WC run on Ge4Si [No. 141], neutral Ge-on-Si antisite defect (Ge_Si), 50-atom cell, Si-rich (remark: doubtful: it includes the strain energy of another functional's geometry) finished: defect formation enthalpy ΔHf = 0.0 eV
SevenNet-l3i5 (machine-learned potential) run on Fe2RhPd [No. 123], neutral Rh-on-Fe antisite defect (Rh_Fe), 32-atom cell, from the pure elements finished: defect formation enthalpy ΔHf = 0.6 eV
HSE06 run on Ba3ScTa2O9 [No. 164], neutral vacant Ta site (Va_Ta), 30-atom cell, from the pure elements (remark: doubtful: it includes the strain energy of another functional's geometry) finished: defect formation enthalpy ΔHf = 13.4 eV
r2SCAN+rVV10 run on Mg5Ga4Al4 [No. 2], neutral vacant Mg site (Va_Mg) (4-fold site), 26-atom cell, from the pure elements finished: defect formation enthalpy ΔHf = 1.3 eV
MACE-MPA-0 (machine-learned potential) run on CoPtZn2 [No. 123], neutral vacant Pt site (Va_Pt), 32-atom cell, from the pure elements finished: defect formation enthalpy ΔHf = 1.7 eV
MACE-MPA-0 (machine-learned potential) run on TiTaCo2Al4 [No. 99], neutral vacant Ti site (Va_Ti), 32-atom cell, from the pure elements finished: defect formation enthalpy ΔHf = 2.9 eV
HSE06 run on Ti3V2CN4 [No. 107], neutral vacant Ti site (Va_Ti) (site 3 of 3), 50-atom cell, from the pure elements (remark: doubtful: it includes the strain energy of another functional's geometry) finished: defect formation enthalpy ΔHf = 4.1 eV
r2SCAN run on SnZnGe2O6 [No. 146], neutral vacant Zn site (Va_Zn), 40-atom cell, from the pure elements finished: defect formation enthalpy ΔHf = 0.4 eV
vdW-DF-cx run on BaFeS2O8 [P-3], neutral Fe interstitial, 36-atom cell, from the pure elements (remark: doubtful: it includes the strain energy of another functional's geometry) finished: defect formation enthalpy ΔHf = 2.3 eV
SCAN run on InNiSn [F-43m], neutral Sn-on-In antisite, 24-atom cell, from the pure elements (remark: doubtful: it includes the strain energy of another functional's geometry) finished: defect formation enthalpy ΔHf = 0.1 eV
PET-OMat-S (machine-learned potential) run on ZrNbCo4 [No. 216], neutral vacant Nb site (Va_Nb), 24-atom cell, from the pure elements finished: defect formation enthalpy ΔHf = 1.3 eV
r2SCAN+D3(BJ) run on CaZnSi [No. 194], neutral vacant Ca site (Va_Ca), 54-atom cell, from the pure elements (remark: doubtful) finished: defect formation enthalpy ΔHf = 3.5 eV
PET-OMat-S (machine-learned potential) run on Lu5Tl3 [No. 193], neutral vacant Tl site (Va_Tl), 32-atom cell, Tl-rich finished: defect formation enthalpy ΔHf = 1.8 eV
r2SCAN run on CrAsSe [Pca21], neutral As interstitial, 24-atom cell, from the pure elements finished: defect formation enthalpy ΔHf = 3.9 eV
r2SCAN run on Sc5Co2Au [No. 69], neutral Co-on-Au antisite defect (Co_Au), 32-atom cell, from the pure elements finished: defect formation enthalpy ΔHf = 1.9 eV
r2SCAN run on Y8As4PSe3 [No. 166], neutral As interstitial (As_i), 32-atom cell, from the pure elements finished: defect formation enthalpy ΔHf = 3.4 eV